{"compound": "AuInBi", "space_group": "P63mc, no. 186", "method": "PET-OMat-S (machine-learned potential)", "enthalpy of formation [eV per atom]": -0.1}
{"compound": "PdNi2Sn", "space_group": "P4/mmm, no. 123", "method": "r2SCAN+rVV10", "enthalpy of formation [eV per atom]": -0.2}
{"compound": "Cs2PdS2", "space_group": "Immm, no. 71", "method": "SevenNet-0 (machine-learned potential)", "enthalpy of formation [eV per atom]": -0.8}
{"compound": "Y5ScCu4", "space_group": "P4/mmm, no. 123", "method": "PET-OMat-S (machine-learned potential)", "enthalpy of formation [eV per atom]": -0.2}
{"compound": "Sn3CdS4", "space_group": "Pm-3m, no. 221", "method": "PBEsol", "enthalpy of formation [eV per atom]": -0.5}
{"compound": "Zr4TiN5", "space_group": "R-3m, no. 166", "method": "HSE06", "remark": "doubtful: it includes the strain energy of another functional's geometry", "enthalpy of formation [eV per atom]": -1.9}
{"compound": "Hf3TaRh2", "space_group": "P4/mmm, no. 123", "method": "r2SCAN+SOC", "remark": "doubtful: it includes the strain energy of another functional's geometry", "enthalpy of formation [eV per atom]": -0.6}
{"compound": "NbSi2C3", "space_group": "Imm2, no. 44", "method": "PBEsol", "enthalpy of formation [eV per atom]": 0.1}
{"compound": "Li2BaCaP2", "space_group": "P-3m1, no. 164", "method": "HSE06", "enthalpy of formation [eV per atom]": -1.1}
{"compound": "ZrTiNbSb", "space_group": "I4/mmm, no. 139", "method": "PBEsol", "enthalpy of formation [eV per atom]": -0.4}
{"compound": "Ge3As2Sb", "space_group": "C2/m, no. 12", "method": "PET-OMat-S+D3(BJ) (machine-learned potential)", "enthalpy of formation [eV per atom]": 0.0}
{"compound": "YSc2N3", "space_group": "P21/m, no. 11", "method": "LDA", "remark": "doubtful: it includes the strain energy of another functional's geometry", "enthalpy of formation [eV per atom]": -2.2}
{"compound": "CaCuAs", "space_group": "P-6m2", "method": "r²SCAN", "enthalpy of formation [eV per atom]": -0.9}
{"compound": "Sb2SSeI2", "space_group": "Pm", "method": "rVV10", "enthalpy of formation [eV per atom]": -0.5}
{"compound": "HgZnSeTe", "space_group": "Pmn21", "method": "r²SCAN", "enthalpy of formation [eV per atom]": -0.4}
{"compound": "WMo2O6", "space_group": "P42/mnm", "method": "PBEsol", "enthalpy of formation [eV per atom]": -2.0}
{"compound": "Mg4Hg4SeSTe6", "space_group": "Cm, no. 8", "method": "r²SCAN", "enthalpy of formation [eV per atom]": -0.6}
{"compound": "CaYSe2F", "space_group": "P4/nmm, no. 129", "method": "PBEsol", "enthalpy of formation [eV per atom]": -2.5}
{"compound": "SrNi2In2", "space_group": "C2/m, no. 12", "method": "r²SCAN", "enthalpy of formation [eV per atom]": -0.3}
{"compound": "MgAg2SiS4", "space_group": "I-42m", "method": "HSE06", "enthalpy of formation [eV per atom]": -0.8}
{"compound": "Ca2Pb", "space_group": "Pnma", "experiment": "formation enthalpy -215.48 kJ/mol, or -0.74442 eV/atom (298 K)", "method": "PBEsol", "enthalpy of formation [eV per atom]": -0.6}
{"compound": "Hf2ZrSe4Te2", "space_group": "Cm, no. 8", "method": "rev-vdW-DF2", "enthalpy of formation [eV per atom]": -1.2}
{"compound": "Cu2VS4", "space_group": "P-42m, no. 111", "system": "two-dimensional crystal, 1 ML", "method": "LDA", "enthalpy of formation [eV per atom]": -0.6}
{"compound": "RbNbCl6", "space_group": "R-3", "method": "PBEsol", "enthalpy of formation [eV per atom]": -1.5}